DFT results

formula  space group  system  method  remark  result
ScNbFeAl₃  P3̄m1  -  r2SCAN  -  ρ 4.74 g cm⁻³; energy relative to competing phases 30 meV/atom; energy of cohesion 4.72 eV/atom; density of states at the Fermi level 0.50 per eV per atom
Mg3In28CrN32  P3m1  (21-30) surface, no spin  r2SCAN  -  γ_surf 1.5 J/m^2
ZnV3O8  Ima2  -  r2SCAN+U  -  E_f -2.3 eV/atom
AgCdBeAlS₄ (100)  I4̄  -  r2SCAN+rVV10  -  γ_surf 0.9 J/m^2
CrFe₂  P3̄m1  -  r2SCAN  -  ρ 7.91 g cm⁻³; energy relative to competing phases 190 meV/atom; energy of cohesion 4.08 eV/atom; density of states at the Fermi level 0.81 per eV per atom
Al₂Te₂Se  Cmc2₁  -  r2SCAN+rVV10  -  cell volume per atom 30 Å³ per atom
HfZr2Ni2  P4/mbm  (110) surface, no spin  r2SCAN  -  γ_surf 2.0 J/m^2
TmAgSe2  Pnma  -  HSE06  without spin-orbit coupling  hole Fermi surface complexity factor (HSE06) 4.0; smallest principal hole effective mass (HSE06) 0.56 m_e; HSE06-calculated hole mass mh along the highest-mass direction 1.04 m_e; min[E_VB1(k) − E_VB2(k)] for the top two valence bands near the VBM (HSE06) 0.01 eV; assured valence-band Fermi surface complexity factor Nv*K* from HSE06 4.0; assured hole DOS mass mdh calculated with the HSE06 hybrid functional 1.69 m_e
SrPb₂Bi  P4/mmm  -  r2SCAN+rVV10  -  calculated VBM–CBM gap 0.0 eV
Co₂Ni₃P₃  I4/mmm  -  r2SCAN  -  G 79 GPa; modulus of elasticity 209 GPa
Ti₃P₂SI  P3m1  -  r2SCAN+D4  -  cell volume per atom 19 Å³ per atom
NaCdInI₂Br₂  Pnma  -  r2SCAN  -  calculated VBM–CBM gap 2.4 eV
Ca₂Hf₃S₈  Pbam  -  r2SCAN, with faces that a learned potential relaxed and DFT didn't  -  formation energy of a 5 nm nanoparticle from MLIP-relaxed slabs (no DFT relaxation) -1.852 eV/atom
Al2Cr2V2O9  P-3c1  -  HSE06  -  max. atomic moment 2.43 Bohr magnetons; μ_0M_s 0.00 T; energy of the lowest non-ferromagnetic order relative to the ferromagnetic state -36 meV per magnetic atom
LiYC₃Te₂  P2₁/m  -  r2SCAN+rVV10  -  E_f -0.8 eV/atom
VO(AsO₄)·2H₂O  Pc  -  HSE06  -  calculated direct band gap 4.05 eV; calculated band-gap energy (incl. SOC) 3.96 eV
Na₃SbTe₃  P2₁3  -  r2SCAN+rVV10  -  cell volume per atom 31 Å³ per atom
lanthanum oxyiodide  P4/nmm  -  PBEsol's bands and phonons, by Fröhlich's formula  -  Fröhlich coupling constant α of the more strongly coupled carrier 3.0
Y₃ScS₆  Ia3̄  -  r2SCAN  -  net spin moment 0.0 Bohr magnetons per atom
Na₁₅Au(CN₂)₈  Cm  no spin  r2SCAN  -  E_f -0.5 eV/atom
Sr3Bi2Cu2O8  Ccc2  -  PBEsol  -  E_f -1.7 eV/atom
CaAcGe₃  Cmcm  -  r2SCAN  -  ρ 6.26 g cm⁻³; energy relative to competing phases 28 meV/atom; energy of cohesion 4.15 eV/atom; density of states at the Fermi level 0.36 per eV per atom
Ca₁₆PdSn₁₅O₄₈  R3  -  B3LYP  -  cell volume per atom 14 Å³ per atom
BiSc₂TaO₈  Imm2  -  r2SCAN+rVV10  -  cell volume per atom 12 Å³ per atom